Calculated properties

* atomic O/GaSb(110), clean surface, coverage 0.63 per nm²: RPBE-D3//r2SCAN+rVV10 (remark: the same calculation in r2SCAN+rVV10 missed its lab check) ΔE$_{ads}$ (negative means binding) -4.47 eV, adsorption energy using one-half the total energy of free O$_2$ as the zero -1.57 eV
* BuNH2 adsorbed on hydroxylated monoclinic ZrO2(-111), with 4.5 bridging OH per nm², coverage 0.75 per nm², intact: ωB97M-V//r2SCAN+rVV10 (remark: not checked against measurements; a bond of the surface opens) ΔE$_{ads}$ (negative means binding) -1.60 eV